PBEsol predicts that the band of the antisymmetric Si-H stretch of SiH2 bonded to two Si (one mode per cell) at the reacting site after the step Si2H6(g) → Si2H5* + H* (at the two atoms of one dimer (bare Si and bare Si)) on clean Si0.5Ge0.5(001) (2 × 1) (A_cell = 2.5 nm²) (remark: the product may have lower forms) has a harmonic vibrational frequency of 2131 cm-1.

r2SCAN with semicore states gives an O atom (bonded to 3 Ga at 1.86 to 1.89 Å) in amorphous In-Ga oxide (In:Ga = 1:2) (defect-free, quenched sample 4) (remark: such values missed their lab check; a learned potential made the glass) a ¹⁷O NMR quadrupolar coupling parameter C_Q of 7.10 MHz.

rev-vdW-DF2 gives Ir(chd)(ads) → Ir(cyclo[CH2CHCHCHCHCH])(ads) + H(ads) on Ir(211) (chd: 1,3-cyclohexadiene) (remark: the barrier may be far too high, as the path may not begin at the reactant's lowest pose) a transition-state imaginary-mode wavenumber with immobile slab atoms, sign dropped of 469 cm-1, a q_ads(TS), net Bader charge of 0.02 e and a zero-point energy correction to the forward activation energy of -0.12 eV.

HSE06 gives Ti on Si's site next to interstitial O in 4H-SiC [P63mc] (4H polytype, charge -1, spin 1/2, on the quasi-cubic site of Si, about Cs symmetry, nucleus: Ti with 1 O at 1.95 Å and 4 C at 2.03 to 2.08 Å, part of the defect and with the most spin) (remark: transition-metal guests' couplings missed their lab check; this charge is never the stable one; sensitive to the k-mesh; much of the isotropic part may be the PAW potential's error; rough, as it's sensitive to the k-mesh; the orbital term is left out, and may be large) a ⁴⁷Ti isotropic hyperfine coupling constant of 6.12 MHz.

r2SCAN ΔSCF gives a Zn atom (neighbours O at 1.97, 1.98 and 2.01 Å; H at 1.78 Å; nearest metal Zn at 3.00 Å; 1.78 Å from the defect) at an O vacancy with one H 2.7 Å away (charge -1; as H on metal; the missing O was bonded to 3 In and 1 Zn; the metals nearest to the vacant site are In at 1.5 Å, In at 2.1 Å, Zn at 2.2 Å, In at 2.4 Å and In at 3.7 Å) in amorphous In-Zn oxide (In:Zn = 2:1) (remark: not checked against measurements; a learned potential made the glass; it may ionize in a larger cell; metals trap two of the electrons, and in HSE06 such forms are almost never as stable as charge +1; without the cell's charged background, about 0.2 eV higher per unit of positive charge) a core-electron binding energy shift ΔCEBE of Zn 2p from the Zn mean in the defect-free film of 0.25 eV.

PBEsol on HSE06 geometries predicts that the (Hf_Zr–C_O) defect complex in monoclinic ZrO2 (charge +1, spin 1/2, on the O site with 3 Zr at a mean 2.09 Å, about C1 symmetry, nucleus: Zr with 7 O at 2.04 to 2.29 Å, 3.15 Å from the atom with the most spin) has a quadrupolar coupling constant of ⁹¹Zr of -27.0 MHz and a net spin within the atom's Voronoi cell of 0.015 electrons.

rev-vdW-DF2 gives the reaction Rh(C2H4)2(Cp)* → Rh(C2H4)2* + (Cp)* on Rh(111) precovered with 5.1 H per nm² (lateral cell area: 1.57 nm²) (remark: this method missed its lab check on clean surfaces' barriers; the path may rise further; only an estimate, as no saddle converged) a transition-state energy relative to the adsorbed reactant of 0.73 eV.

rev-vdW-DF2 gives an ordered monolayer of the phosphonic acid C11H26NO3P (R-PO(OH)2 → RPO3H* + ½ H2, R = 11-aminoundecyl) on bare Co(0001) (4.76 molecules per nm², 1 per cell) (remark: not checked against measurements) an energy change per molecule on reaction of the gas with the uncoated surface (negative if energy is released) of -2.66 eV, a grafting energy per unit area from the vapour onto the ungrafted surface (negative = favourable) of -12.7 eV/nm² and a work function of the unfunctionalized surface of 5.23 eV.

rev-vdW-DF2 gives the reaction Ru(C2H5)Cp(CO)2* → Ru(C2H5)(CO)2* + (Cp)* on Ru(10-15) precovered with 4.1 C2H5 per nm² (1.69 nm² cell) (remark: this method missed its lab check on clean surfaces' barriers; the barrier may be far too high, as the path may not begin at the reactant's lowest pose; the saddle has no imaginary mode on a rigid slab; any barrier to entering the layer is left out; DFT didn't follow the whole path) an apparent activation energy relative to the gas-phase reactant of -0.93 eV.

PBEsol gives the band of the Hf-N stretch of N bonded to two C and Hf (mixed with the rock of CH3 bonded to N; one mode per cell) at the reacting site after the step N-H* + Hf(NMe2)4 → N-Hf(NMe2)3* + HNMe2 on β-Si3N4(0001) covered with NH2 (6.0 nm⁻²) and NH (6.0 nm⁻²) (A_cell = 1.5 nm²) (remark: the product may have lower forms) a ⟨d⟩ of the stretching bonds of 2.057 angstrom.

r²SCAN predicts that SiO2 [P41212] (α-cristobalite structure, in tension along [100], other stresses relaxed) has a smallest Christoffel matrix eigenvalue ρv² over all directions at 36.7% tensile strain of 17.2 GPa.

r²SCAN gives N at a vacancy of Ni near Ni on Si's site in NiSi [Pnma] (remark: another form has nearly the same energy) a distance of the N defect from the nearest ideal Ni lattice position of 1.06 angstrom.

TASK gives interstitial H near the interfaces of HfO2 over SiO2 on Si(001) (d = 0.5 Å into a-SiO2 from the lower Si(001) interface (#4), bound to 1 O (q = +1) and to 1 Si (q = -1)) (remark: one site in one model; a metastable level in HSE06; its rebonding leaves an atom further out short of a bond; its depth differs with its charge; the same calculation in HSE06 missed its lab check) a thermodynamic transition level ε(+1/0) relative to the Si valence band maximum of 0.75 eV.

r2SCAN molecular dynamics gives one impact of a neutral 25 eV Ar atom on fluorinated monoclinic HfO2(-111) at a coverage of 18.3 F nm⁻² (75° from the surface normal, b = 0.66 Å from F (1.8 Å above the top) and b = 1.29 Å from F (1.0 Å above the top), T_slab = 0 K, depth below the uppermost host atom, negative above) (remark: one trajectory, not a mean) a potential energy gained by the system at time 36.7 fs of 0.11 eV, a potential energy gained by the system at time 42.7 fs of 0.17 eV, a potential energy gained by the system at time 60.5 fs of 0.41 eV, a potential energy gained by the system at time 75 fs of 5.24 eV, a potential energy gained by the system at time 102.9 fs of 3.69 eV and a potential energy gained by the system at time 125.6 fs of 6.20 eV.

binary-encounter-Bethe (BEB) theory on G0W0 levels//ωB97X-D3(BJ) predicts that gaseous PbBr3 (name: lead tribromide) (remark: not checked against measurements; too low, as an outer core shell is left out) has a total electron ionization cross section at 10 eV of 0.0448 Å², a total electron ionization cross section at 12 eV of 1.08 Å², a total electron ionization cross section at 15 eV of 4.46 Å², a total electron ionization cross section at 20 eV of 9.00 Å², a total electron ionization cross section at 30 eV of 14.2 Å² and a total electron ionization cross section at 50 eV of 17.2 Å².

HSE06 ΔSCF on r2SCAN+rVV10 geometries gives an O atom (in C5HF6O2; bonded to C, and to 2 Zn of the surface) of reacted hexafluoroacetylacetone (enol) (split into C5HF6O2 (on Zn) and H (on O)) on fluorinated ZnO(10-10) surface of wurtzite, 11.9 F per nm² (surface concentration Γ = 0.75 nm⁻²) (remark: its lab check passed, but had no case like this; the surface is metastable, as it has a lower form; other products may be lower) an E_B(O 1s) (adsorbate-free surface E_vac = 0, calibrated to one experimental line) of 538.69 eV and a binding energy offset of the oxygen 1s photoemission peak from the substrate's own peak of 1.44 eV.

r²SCAN predicts that AlAs [F-43m] (in biaxial tension in (111), equal strains in the plane, free along its normal) (remark: on a k-mesh that may miss the band edges) has a calculated energy gap E_g at biaxial strain ε = 0% of 1.81 eV, a calculated energy gap E_g at biaxial strain ε = 0.8% of 1.76 eV, a calculated energy gap E_g at biaxial strain ε = 2% of 1.68 eV, a calculated energy gap E_g at biaxial strain ε = 4% of 1.55 eV, a calculated energy gap E_g at biaxial strain ε = 6% of 1.26 eV and a calculated energy gap E_g at biaxial strain ε = 8% of 0.96 eV.

rev-vdW-DF2 gives AlH(CH3)2* ⟶ Al(CH3)2* + H* on a 3.1 nm⁻² Cp-precovered, Al-terminated RuAl(100) surface (lateral cell area: 1.61 nm²) a TS Al···H distance (bond cleavage) of 3.37 angstrom, a transition-state imaginary-mode wavenumber with immobile slab atoms, sign dropped of 218 cm-1, a q_ads(TS), net Bader charge of -0.37 e and a zero-point energy correction to the forward activation energy of -0.05 eV.

r2SCAN+rVV10 gives the etch step (*Ge)2(*GeH)Ge• + Br2(g) → (*Ge)2(*GeH)GeBr + Br(g) (the dangling bond taking Br from Br2) on (100) germanium with a 2×1 dimer reconstruction and every dimer atom singly H-terminated (1.28 nm² slab model) (remark: not checked against measurements; other bonds change too; without the halogen atom's spin-orbit coupling) an E(separated products) − E(separated reactants) of -1.11 eV and an E(adsorbed products) − E(separated reactants) of -2.33 eV.

r²SCAN gives B_i in orthorhombic Ni2Si (nickel silicide) [Pnma, No. 62] (another low-lying configuration, boron surrounded by 6 nickel and 3 silicon atoms, 1.30 Å from the nearest silicon position in the pristine host) (remark: rough, from a coarse k-mesh) a defect relaxation volume of 8.6 Å^3.

harmonic transition-state theory on RPBE//rev-vdW-DF2 predicts that the reaction MoCl4* → MoCl3* + Cl* on Mo(321) precovered with 10.8 O per nm² (1.11 nm² cell) (remark: the layer rearranges into a higher form than its reference, and a lower one may exist; may be too fast, as any rise to the separated fragments isn't counted) has a log10 γ (reaction probability per gas-phase collision with the surface, no blocking by the layer, 300 °C) of 0.0.

HSE06-D3(BJ)//r2SCAN+rVV10 predicts that the reaction O-H* + CoCp(CO)2 → O-Co(CO)2* + CpH (first ligand exchange) on hydroxylated α-Al2O3(0001), with 15.3 bridging OH per nm² (1.37 nm² cell) (remark: not checked against measurements) has an adsorption energy before reaction (negative if bound) of -0.87 eV and a reaction energy to the adsorbed product state, referenced to the separated reactants, before desorption of 1.85 eV.

r2SCAN+rVV10 predicts that Lu-substituted polar orthorhombic ZrO2 with Lu on 6.25% of cation sites and 1.56% of the O sites vacant to compensate it (ε = +2% (biaxial), (001) film, Zr30Lu2O63 SQS supercell, uniform P reversal, oxygen moving across the cation planes via a Pbcm structure) has a mean anion displacement relative to the cations of 0.742 angstrom and an effective charge per anion over the polarisation reversal path of -2.07 e.

r²SCAN gives a Ga atom (neighbours O at 1.91, 1.94, 2.01 and 2.08 Å; H at 1.55 Å; nearest metal In at 3.04 Å; 1.55 Å from the defect) at interstitial H (charge -1; as H on metal; nearest metals Ga at 1.6 Å, In at 2.8 Å, In at 3.1 Å, In at 3.3 Å and Ga at 3.3 Å) in amorphous In-Ga-Zn oxide (In:Ga:Zn = 4:1:1) (remark: such values missed their lab check; a learned potential made the glass; usually not the lowest form at this charge) a ⁷¹Ga QCC (C_Q) of -36.9 MHz and an electric field gradient asymmetry parameter of 0.41.

HSE06 gives Co_i in rhombohedral ZnInGaO4 (zinc indium gallium oxide) [R3m, No. 160] (Δμ_i = 0 for all elements, relative to the elemental phases) (remark: a lower state may be missing; a hybrid suits this metal reservoir poorly; not checked against measurements) a formation energy with the Fermi level at midgap of -0.23 eV, a defect charge state q (E_F at midgap) of 2 e, a defect formation energy at the valence band maximum (q = +2) of -3.29 eV and a defect formation energy at the valence band maximum (q = +1) of -0.41 eV.

LAK on r2SCAN geometries predicts that an In atom (bonded to 6 O; 3.96 Å from the defect) at interstitial H (charge +1; as a hydroxyl; nearest metals Ga at 2.4 Å, In at 2.7 Å, Ga at 3.0 Å, Zn at 3.1 Å and Ga at 3.4 Å) in amorphous In-Ga-Zn oxide (In:Ga:Zn = 1:4:1) (remark: such values missed their lab check, which had only other elements; a learned potential made the glass; the sign means little, as η is near 1) has a C_Q (e²qQ/h) of ¹¹⁵In of 135 MHz.

LAK on r2SCAN geometries gives an O atom (bonded to 1 Ga and 2 Zn at 1.82 to 1.91 Å) in amorphous GaZnO_x (Ga/Zn = 5/1) (pristine, quenched model 5) (remark: such values missed their lab check; a learned potential made the glass) a ¹⁷O NMR quadrupolar coupling parameter C_Q of 4.59 MHz.

HSE06 gives V_O with added N near the a-La2O3/a-SiO2 interface (0.5 angstroms inside the La2O3 (amorphous) from interface 1) (remark: one site in one model; this method missed its lab check) a thermodynamic transition level ε(+1/-1) relative to the valence band maximum of amorphous La2O3 of 2.00 eV.

a mean-field microkinetic model on rev-vdW-DF2 (worse than guessing on published processes) gives thermal ALD of NiAl on Al/Ni-terminated NiAl(110) from Ni(dmap)2, then Al(CH3)3, then H2 (doses: 10 Pa for 2 s then 100 Pa for 10 s then 100 Pa for 10 s, with 5 s purges, dmap: 1-dimethylamino-2-propoxide) (remark: this model missed its lab check; growth from the precursor alone may be false; the model has no sink for the precursor's carbon, so any that stays limits growth; saturation is unsure, as dense layers rebuild the surface; unlimited, CVD-like growth from an endless supply of gas, off the film's composition, with solid C favoured; not yet steady) a net Al deposition per ALD cycle at 200 °C of 2.1 atoms/nm² and a net Ni deposition per ALD cycle at 200 °C of 6.6 atoms/nm².

HSE06-D3(BJ)//r2SCAN+rVV10 with a ωB97M-V cluster correction gives the etch step H2O2(g) → H2O (near the surface, with no covalent bond to it) + O (on the site's own Si and its neighbour Si), with the surface's Si-Si (the named bond) parted (the first reaction of H2O2 near the Si-Si chain bond of (*Si)(*SiH)2SiF) on Si(110) with a monolayer of H (one on each outermost Si atom) (1.25 nm² slab model) (remark: not checked against measurements) a reactant adsorption energy (negative if bound) of -0.27 eV and an E_rxn (product minus isolated reactants) of -5.25 eV.

RPBE//rev-vdW-DF2 gives the reaction 5 TiI4(g) + 29/3 SiH3CH3(g) → Ti5Si3(s) + 20/3 SiI3CH3(g) + 13 H2(g) + 3 CH4(g) (remark: this method missed its lab check, putting depositions too far uphill) a ΔE_el for the reaction of 2.10 eV, a thermodynamic driving force as ΔG of reaction at 200 °C, each gas at 1 bar of -1.41 eV, a thermodynamic driving force as ΔG of reaction at 300 °C, each gas at 1 bar of -2.08 eV and a thermodynamic driving force as ΔG of reaction at 400 °C, each gas at 1 bar of -2.79 eV.

RPA@PBEsol on r2SCAN+rVV10 geometries predicts that a bilayer of HfSSe (Se-Hf-S from the bottom) on HfSSe (S-Hf-Se from the bottom) midway between AbC AcB and AbC BaC stacking (sites lettered from the bottom, anions in capitals) (remark: not checked against measurements; sensitive to the layer spacing, which this method didn't relax) has a relative stacking energy (AbC AcB set to zero) of 13.03 meV per unit cell.